Computed values

[ωB97X-D3(BJ)] gaseous MoCl2(CO)⁻, quartet, anion of: carbonyldichloromolybdenum: zero-point energy = 0.254 eV, lowest harmonic wavenumber = 63 cm-1, highest harmonic wavenumber = 1896 cm-1
[ωB97X-D3(BJ)] gaseous Mo(allyl)3⁺, singlet, cation of: tris(allyl)molybdenum (remark: a ground state's spin is unsure): zero-point energy = 5.857 eV
[ωB97X-D3(BJ)] gaseous GeH2I2⁺, doublet, rearranged, cation of: diiodogermane: zero-point energy = 0.476 eV, lowest harmonic wavenumber = 112 cm-1, highest harmonic wavenumber = 2296 cm-1
[ωB97X-D3(BJ)] gaseous InH2(NHMe), name: dihydrido(methylamido)indium: zero-point energy = 1.796 eV